First-principles data

V2Mo (I4/mmm), (001) surface by r²SCAN -> electron work function 3.71 eV
(101̄0) Pd₃V surface (P6₃/mmc) by r²SCAN -> electron work function 4.71 eV
(201) Y₃CaO₂N₂ surface (C2/m) by r²SCAN -> electron work function 2.74 eV
(190) AgMg₂B₃ surface (Cmcm) by r²SCAN -> electron work function 3.86 eV
(101̄1) Ta₂Zr₃Ge₃ surface (P6₃/mcm) by r²SCAN -> electron work function 3.58 eV
(221) L12 AlCu₃ surface by r²SCAN -> electron work function 4.64 eV
(101̄) V₂GaLaSr₂O₉ surface (C2) by r²SCAN -> electron work function 3.31 eV
(112̄0) Ag₃Eu₆TlTe₁₄ surface (P6₃/mcm) by r²SCAN+rVV10 -> electron work function 4.84 eV
(001) PbMgNa surface (P4/nmm) by r²SCAN -> electron work function 3.13 eV
Ta5VRe4 (P4/mmm), (112) surface by r²SCAN -> electron work function 4.07 eV
Sn5As2Te2 (P-3m1), (0001) surface by r²SCAN+rVV10 -> electron work function 4.01 eV
(131) Nb₆C₅N surface (C2/m) by r²SCAN -> electron work function 3.47 eV
Co2P (Pnma), (201) surface by r²SCAN -> electron work function 4.66 eV
(112̄0) Ga₆In₃Cu₃₇Si₆ surface (R3m) by r²SCAN -> electron work function 4.70 eV
(110) BeMnB₃ surface (P2/m) by r²SCAN -> electron work function 4.87 eV
(0001) Li₅B₄ surface (P3̄m1) by r²SCAN -> electron work function 2.28 eV
(114) Zn₂CsP₂ surface (I4/mmm) by r²SCAN -> electron work function 3.55 eV
(310) Pd₅BaSb₄ surface (I4̄) by r²SCAN -> electron work function 4.10 eV
(213̄0) Pt₂PdTe₃ surface (P6₃/mmc) by r²SCAN+rVV10 -> electron work function 4.82 eV
(011̄1) In₃Ca₉O₂ surface (P3̄m1) by r²SCAN -> electron work function 3.01 eV
(110) Au₆Y₂Lu surface (I4/mmm) by r²SCAN -> electron work function 3.80 eV
(100) NiSmC₂ surface (Amm2), NSP calculation by r²SCAN -> electron work function 2.67 eV
(001) Mo₂Sc₂C₃ surface (C2/m) by r²SCAN -> electron work function 3.99 eV
(001) OsRe₂Zr₆ surface (Cmcm) by r²SCAN -> electron work function 4.07 eV
V3AlC2 (P63/mmc), (10-12) surface by r²SCAN -> electron work function 3.77 eV
VW4Mo4 (Fmmm), (001) surface by r²SCAN -> electron work function 4.63 eV
(100) In₂ZnCo surface (P4₂/mnm), NSP calculation by r²SCAN -> electron work function 4.15 eV
(112) PbNi₂Dy₂Sb surface (P4̄m2), NSP calculation by r²SCAN -> electron work function 3.66 eV
Lu3GaN (Pm-3m), (110) surface by r²SCAN -> electron work function 2.94 eV
(0001) Cu₂CaKSb₂ surface (P3̄m1) by r²SCAN+rVV10 -> electron work function 1.57 eV
(011̄5) BiSn₄ surface (R3̄m) by r²SCAN -> electron work function 4.19 eV
(110) BaNa₂O surface (P4/nmm) by r²SCAN -> electron work function 2.14 eV